Simulation summary

* Nb₃S₂ (I4/mmm, No. 139): r2SCAN majority-minus-minority spin polarisation of the current 0.00 %, min. plasma freq. over all directions 2.45 eV, plasma frequency maximized over polarization directions 5.12 eV, resistivity–mean free path product 14.3 10⁻¹⁶ Ω m², resistivity–mean free path product along the most favorable axis 10.7 10⁻¹⁶ Ω m², ρ0λ along the worst transport axis 43.0 10⁻¹⁶ Ω m²